Simulation summary

Q: What does r2SCAN+rVV10 give for Hg₃AsI₃ (Pm, No. 6)?
A: The electron mass (along b) is 0.049 m_e, the electron mass (at 8° from c) is 0.13 m_e and the electron mass (at 8° from the normal to the bc plane) is 0.26 m_e.

Task: estimate the r2SCAN+U result for CrV3O9 (C2/c).
Answer: formation energy -2.33 eV/atom

Task: estimate the HSE result for C₁₂H₂₁F₂NO₃S (P2₁, No. 4).
Answer: theoretical band gap 5.67 eV

Q: What does r2SCAN+U give for Cs₂KNiF₆ (I4/mmm, No. 139)?
A: The quadrupole coupling size (K) is 1.71 MHz, the highest NQR line (K) is 0.853 MHz, the field gradient Vzz (Ni) is 15.6 ×10²¹ V/m², the field gradient's asymmetry (Ni) is 0.00, the quadrupole coupling size (Ni) is 61.0 MHz and the highest NQR line (Ni) is 30.5 MHz.

Q: What does r2SCAN+rVV10 give for C₁₄H₁₄Br₂N₄Pb (P2/c, No. 13)?
A: The electron mass within layers is 16 m_e, the electron density of states mass is 10 m_e, the effective density of conduction states at 300 K is 8.5e+20 per cm³, the distance to the next conduction band is 0.00 eV, the hole mass is 3.1 m_e and the hole mass within layers is 2.4 m_e.

Q: What does r²SCAN give for YFeCo (Imma, No. 74)?
A: The resistivity times mean free path along worst axis is 20.9 ×10⁻¹⁶ Ω m² and the spin polarisation of current is 19 %.

Q: What does r2SCAN+rVV10 give for Ca₃SnBi₄ (Pmn2₁, No. 31)?
A: The formation energy is -0.65 eV/atom.

Task: estimate the r²SCAN result for La2Pt4Ge3P (Pm).
Answer: field gradient Vzz (P) 1.40 ×10²¹ V/m² and field gradient's asymmetry (P) 0.03

Task: estimate the r²SCAN result for BaAl5 (P6/mmm).
Answer: interband ε2 (3 eV) 13 and interband ε2 (5 eV) 3.2

Task: estimate the r²SCAN result for Co₃Pd₅ (Cmmm, No. 65).
Answer: mean Bader charge (Co) 0.46 e and mean Bader charge (Pd) -0.28 e

Task: estimate the r2SCAN+rVV10 result for NaPbLaCl₆ (P-31c, No. 163).
Answer: field gradient Vzz (Na) 0.026 ×10²¹ V/m², field gradient's asymmetry (Na) 0.00, quadrupole coupling size (Na) 0.064 MHz, highest NQR line (Na) 0.032 MHz, field gradient Vzz (Pb) 2.75 ×10²¹ V/m² and field gradient's asymmetry (Pb) 0.00

Q: What does r2SCAN+rVV10 give for Cs₃Ce₂YS₆ (C2/m, No. 12)?
A: The site moments (Ce) is 0.99 μB.